Simulation summary

Within PET-OMat-S (machine-learned potential), HfZrN2 (space group P-6m2) is found to have a bulk elastic modulus of 230 GPa.

Within MACE-MPA-0 (machine-learned potential), CoAuGa₃ (space group P3m1) is found to have a bulk elastic modulus of 112 GPa.